Calculated properties

LuFe2 in P63/mmc, No. 194 | DFT-r2SCAN | mean ε2 over 800–2500 nm (interband only, no Drude term) 38
V5CrAl2 in I4/mmm | DFT-r2SCAN | mean ε2 over 800–2500 nm (interband only, no Drude term) 40
1T-VSe2 | r2SCAN+rVV10 | mean ε2 over 800–2500 nm (interband only, no Drude term) 16
La2Pt4AuSb3 in P-4m2 | DFT-r2SCAN | mean ε2 over 800–2500 nm (interband only, no Drude term) 27
Mg2IrAg2 in I4/mmm, No. 139 | DFT-r2SCAN | mean ε2 over 800–2500 nm (interband only, no Drude term) 27
HfZrNi6 in P63/mmc, No. 194 | DFT-r2SCAN | mean ε2 over 800–2500 nm (interband only, no Drude term) 23
MgPd8Al2 in Immm, No. 71 | DFT-r2SCAN | mean ε2 over 800–2500 nm (interband only, no Drude term) 44
Y3PdPt8 in R3m, No. 160 | DFT-r2SCAN | mean ε2 over 800–2500 nm (interband only, no Drude term) 43
Hf2Rh5GaB2 in P4/mbm, No. 127 | DFT-r2SCAN | mean ε2 over 800–2500 nm (interband only, no Drude term) 22
BaSr2Al6 in P6/mmm | DFT-r2SCAN | mean ε2 over 800–2500 nm (interband only, no Drude term) 21
Ti3Rh2Pd3 in P-62m | DFT-r2SCAN | mean ε2 over 800–2500 nm (interband only, no Drude term) 48
Ta3Cr8Al in P3m1 | DFT-r2SCAN | mean ε2 over 800–2500 nm (interband only, no Drude term) 52
TlCu3Te3 in R-3 | r2SCAN+rVV10 | mean ε2 over 800–2500 nm (interband only, no Drude term) 18
SrPd4Si4 in I4/m, No. 87 | DFT-r2SCAN | mean ε2 over 800–2500 nm (interband only, no Drude term) 9.5
Ag2AuGa in P4/mmm, No. 123 | DFT-r2SCAN | mean ε2 over 800–2500 nm (interband only, no Drude term) 26
PdPtZn in I4mm | DFT-r2SCAN | mean ε2 over 800–2500 nm (interband only, no Drude term) 22